Calculated properties

ωB97M-V//ωB97X-D3(BJ) run on the reactant complex of the gas-phase reaction CH3C(O)OH + Si(OCH3)(OSiH3)3 → Si(OH)(OSiH3)3 + CH3OC(CH3)O, singlet; second reactant: a molecular model of a methoxy group; surface modeled: silica (remark: not checked against measurements) finished: enthalpy at 298 K relative to the separated reactants = -46.3 kJ/mol